Computed values

bixbyite indium(III) oxide, Zr-F pair (Zr_{In}–Fᵢ), charge +1, spin 1/2, on the In site with 6 O at a mean 2.19 Å, about C1 symmetry
functional: r2SCAN on HSE06 geometries
remark: a lower, rearranged state exists
N↑ − N↓ summed over all F atoms: 0.08 electrons
N↑ − N↓ summed over all In atoms: -0.01 electrons
N↑ − N↓ summed over all O atoms: 0.95 electrons
N↑ − N↓ summed over all Zr atoms: -0.01 electrons

α-quartz GeO2 (P3121), F on O's site next to Si on Ge's site, charge 0, spin 1/2, about C1 symmetry
functional: PBEsol on HSE06 geometries
remark: this charge is never the stable one
N↑ − N↓ summed over all F atoms: 0.09 electrons
N↑ − N↓ summed over all Ge atoms: 0.47 electrons
N↑ − N↓ summed over all O atoms: 0.44 electrons
N↑ − N↓ summed over all Si atoms: 0.00 electrons